First-principles data

SiH2Cl2(ad) → SiHCl2(ad) + H(ad) on Co/Si-terminated CoSi(100) precovered with 8.5 × 10¹⁴ Cl atoms/cm² (surface cell area 1.17 nm²) was studied in r2SCAN+rVV10//rev-vdW-DF2 (remark: the same calculation in rev-vdW-DF2 missed its lab check on clean surfaces' barriers; the surface itself rearranges; the energy of spin polarization is rev-vdW-DF2's; getting through the layer probably has a higher barrier; the slab's lower magnetic state isn't used; the top lies below the separated reactants or products), where its energy of the transition state relative to the gas-phase reactant equals 0.48 eV.
Within PBE0-D3(BJ)//ωB97X-D3(BJ), gaseous GeMe3Br (name: bromotrimethylgermane) (remark: not checked against measurements) is found to have a vertical ionization energy of 9.56 eV and an adiabatic ionization energy of 9.28 eV.